Computed values

| Compound | Space group | Case | Theory | Remark | Result |
|---|---|---|---|---|---|
| Au2SnSb | P4/mmm | -0.8% uniaxial strain along [110] | r²SCAN | - | density of states within about 0.2 eV of the Fermi energy 0.422 states/eV per atom; mean Fermi speed 12.00 10⁵ m/s; strain energy per atom 0.759 meV per atom; axial stress under uniaxial loading (tensile positive) -1.416 GPa |
| Hf2IrRhMn2Ga2 | P-4m2, #115 | - | TPSS | doubtful: the run may have ended in a false, metastable or unconverged electronic or spin state | density of states within about 0.2 eV of the Fermi energy 0.795 states/eV per atom; spin polarization near EF -20.61 %; maximum atom-resolved spin moment 3.178 μB |